Calculated properties

Calculations on Sr2ZrFeO6 (Fm-3m) with DFT-PBE yield a formation enthalpy of -2.6 eV per atom.
Calculations on Hf3TiN4 (Cmmm) with DFT (LDA) yield a density of states within about 0.2 eV of the Fermi energy of 0.357 states/eV per atom.
Calculations on LiHg (P-6m2) with PBE+D3(BJ) yield a density of states within about 0.2 eV of the Fermi energy of 0.431 states/eV per atom and an average band velocity magnitude at EF of 9.245 10⁵ m/s.
As measured, Th (Fm-3m) has a bulk modulus of 54.3 GPa (298 K, isothermal). Calculations on Th (Fm-3m) (started as I4/mmm) with DFT-PBEsol yield a bulk elastic modulus of 59 GPa.